DFT results

[NbOCl$_2$(OH)(H$_2$O)$_2$] in aqueous solution, distorted coordination octahedron, total spin 0 | B3LYP-D4/C-PCM with no outer waters | O-H bond distance (most positive H) 0.972 Å | zero-point vibrational energy 174.1 kJ mol⁻¹ | coordination number of Nb 6
aqueous [Hf(C4H3O6)(OH)2(H2O)]⁻, distorted octahedral, singlet, ligand bound by 1 alcohol O and 2 carboxyl O, protonated at alcohol O; ligand, in any protonation state: L-tartrate | B3LYP-D4/C-PCM with no outer waters | O-H bond distance (most positive H) 0.972 Å | zero-point vibrational energy 334.0 kJ mol⁻¹ | coordination number of Hf 6
aqueous [Ge(C3H2O4)(OH)3(H2O)]⁻, distorted octahedral, singlet, ligand bound by 2 carboxyl O; ligand, in any protonation state: malonate | B3LYP-D4/C-PCM with no outer waters | O-H bond distance (most positive H) 0.971 Å | zero-point vibrational energy 314.8 kJ mol⁻¹ | coordination number of Ge 6
C$_5$H$_{10}$NO$_4$(1+) (solvent: water), singlet, protonated at amine N and carboxyl O ×2; ligand, in any protonation state: L-glutamate | B3LYP-D4/C-PCM with no outer waters | O-H bond distance (most positive H) 0.977 Å | zero-point vibrational energy 434.8 kJ mol⁻¹
aqueous [Ti(C6H6NO6)(OH)(H2O)], distorted octahedral, singlet, ligand bound by 1 amine N and 3 carboxyl O; ligand, in any protonation state: nitrilotriacetate | B3LYP-D4/C-PCM with no outer waters | O-H bond distance (most positive H) 0.972 Å | zero-point vibrational energy 445.2 kJ mol⁻¹ | coordination number of Ti 6
[Hf(NO$_3$)(OH)$_3$(H$_2$O)$_3$] in aqueous solution, capped octahedral, singlet, ligand bound by 1 O; ligand, in any protonation state: nitrate | B3LYP-D4/C-PCM with no outer waters | O-H bond distance (most positive H) 0.972 Å | zero-point vibrational energy 337.6 kJ mol⁻¹ | coordination number of Hf 7
[Al(SO$_4$)(OH)(H$_2$O)$_4$] in aqueous solution, octahedral, singlet, ligand bound by 1 sulfuryl O; ligand, in any protonation state: sulfate | B3LYP-D4/C-PCM with no outer waters | O-H bond distance (most positive H) 0.972 Å | zero-point vibrational energy 349.4 kJ mol⁻¹ | coordination number of Al 6
[TeO(OH)$_5$]− in water, singlet state, octahedral geometry | B3LYP-D4/C-PCM with no outer waters | O-H bond distance (most positive H) 0.974 Å | zero-point vibrational energy 181.6 kJ mol⁻¹ | coordination number of Te 6
aqueous [Cu(C2H4NO2)(OH)(H2O)2], square pyramidal, doublet, ligand bound by 1 amine N and 1 carboxyl O; ligand, in any protonation state: glycinate | B3LYP-D4/C-PCM with no outer waters | O-H bond distance (most positive H) 0.972 Å | zero-point vibrational energy 342.6 kJ mol⁻¹ | coordination number of Cu 5
aqueous [Cu(C2H3N3)(H2O)2]⁺, T-shaped, singlet, ligand bound by 1 ring N, protonated at ring N; ligand, in any protonation state: 1,2,3-triazole | B3LYP-D4/C-PCM with no outer waters | O-H bond distance (most positive H) 0.972 Å | zero-point vibrational energy 287.0 kJ mol⁻¹ | coordination number of Cu 3
aqueous species TiOF(H$_2$O)$_4$⁺, distorted coordination octahedron, total spin 0 | B3LYP-D4/C-PCM with no outer waters | O-H bond distance (most positive H) 0.972 Å | zero-point vibrational energy 271.5 kJ mol⁻¹ | coordination number of Ti 6
[Ti(C$_6$H$_4$NO$_2$)(OH)$_3$(H$_2$O)] in aqueous solution, distorted octahedral, singlet, ligand bound by 1 carboxyl O and 1 ring N; ligand, in any protonation state: picolinate | B3LYP-D4/C-PCM with no outer waters | O-H bond distance (most positive H) 0.971 Å | zero-point vibrational energy 409.6 kJ mol⁻¹ | coordination number of Ti 6